Simulation summary

Formula; Symmetry; Case; Functional; Theoretical E_g [eV]
ordered Cd0.5Hg0.5S; Pmc2_1, #26; superlattice with 1/1 periodicity; HSE06@PBE; 1.2
ordered InSe0.5S0.5; -; atomically thin sheet; PBE+D3(BJ); 1.8
GeSb2STe3; -; atomically thin sheet; HSEsol; 0.4
Ru4Ir2CoNi; P4/mmm, #123; superlattice with 1/1 periodicity; r²SCAN; 0.0
CrPCl; -; atomically thin sheet; HSE; 1.8
MgGeAsP; I2_12_12_1, #24; superlattice with 1/1 periodicity; HSE06@PBE; 2.0
SiSSe; -; atomically thin sheet, bilayer, 0° twist, Se atop S; HSE06@PBE; 1.0
H2CaCdO2Cl2; P3m1, #156; superlattice with 3/3 periodicity; r2SCAN+D3(BJ); 3.3